{"compound": "ordered InTe0.5Se0.5", "space_group": "R3m", "system": "two-dimensional crystal, 2 layers", "method": "PBE+D3(BJ)", "remark": "doubtful", "EA [eV]": 4.27}
{"compound": "(110) GaSb surface", "system": "11.0 Å film", "method": "DFT (LDA)", "remark": "doubtful: it includes the strain energy of another functional's geometry", "E_surf [J/m²]": 0.64}
{"compound": "3C-SiC", "space_group": "F-43m", "method": "hybrid DFT (HSE06)", "calculated minimum direct energy gap [eV]": 5.733, "expt.": "smallest direct gap = 6.0 eV (cubic, 300 K)"}
{"compound": "(11-20) Al2In2AuCo surface", "space_group": "R-3m", "system": "6.3 Å film", "method": "PET-OMat-S (machine-learned potential)", "E_surf [J/m²]": 0.96}
{"compound": "cubic Sn3Y", "method": "DFT (PBEsol)", "atomic volume [Å^3/atom]": 25.1}
{"compound": "(001) BeO surface", "space_group": "P4_2/mnm", "system": "6.7 Å film", "method": "PBE+D3", "remark": "doubtful: it includes the strain energy of another functional's geometry", "E_surf [J/m²]": 2.12}
{"compound": "AgLiSe", "space_group": "P2_1", "system": "neutral interstitial lithium, 24-atom cell, from the pure elements", "method": "DFT (PBEsol)", "E_form [eV]": -0.20}
{"compound": "AlBAsSb", "space_group": "R3m", "system": "(11-20) surface, 5.8 Å film", "method": "WC", "IP [eV]": 4.07}